Simulation summary

r2SCAN with HSE06 band edges run on cubic Sc2O3 in Ia-3, Bi on Sc's site, on the 8a site with 6 O neighbours at a mean 2.12 Å (remark: such peaks were too low in GaN) finished: emission peak if radiative (electron capture at charge +2) = 2.48 eV